First-principles data

Compound	Case	Theory	Remark	Common logarithm of the fraction of sites occupied by the intact molecule at equilibrium at 250 °C, disregarding reactions
SiOCH model surface of methylated a-SiO2 (2.8 Si-CH3/nm², 1.4 OH/nm²)	bis(cyclopentadienyl)ruthenium adsorbed, 1.45 nm² cell, gas at 10 Pa	transition-state theory on HSE06-D3(BJ)//r2SCAN+rVV10	not checked against measurements; one patch of a glass that a learned potential made; the slab may have a lower form	-5.4
amorphous Si3N4 with surface densities of 4.3 NH2 and 4.3 NH per nm²	(1-ethyl-1,4-cyclohexadiene)(ethylbenzene)ruthenium adsorbed on a full inhibitor layer of butanal (bound by butanal → C4H8O*; 0.9 per nm²), 1.16 nm² cell, gas at 10 Pa	transition-state theory on r2SCAN+rVV10	not checked against measurements; one patch of a glass that a learned potential made; the slab has a lower form; with estimated vibrations	-6.0